DFT results

r²SCAN+rVV10 run on 0.8 O per nm² adsorbed on Ge(100)-(2×1) with both atoms of every dimer singly capped by Cl, 1.28 nm² surface cell (remark: a rebuilt layer, which a real surface needn't reach; from a provisional projection) finished: mean ICOHP of the intact Ge–Ge back bonds before modification, for surface Ge bonded to 1 O of the added atoms = -5.19 eV, mean ICOHP of the intact Ge–Ge back bonds after modification, for surface Ge bonded to 1 added O = -5.29 eV